| Compound | Space group | Theory | Volume [Å³/atom] |
|---|---|---|---|
| titanium orthosilicate | C2, no. 5 | PET-OMat-S (machine-learned potential) | 20.9 |
| Ga2Al2PN3 | Fmm2 | PBE | 13.2 |
| LiSr₂Ca₂GaAs₄ | Cm, no. 8 | PET-OMat-S (machine-learned potential) | 26.5 |
| ordered Hf₀.₅Ti₀.₅C | P4/mmm, no. 123 | PET-MAD-S 1.6 (machine-learned potential) | 11.4 |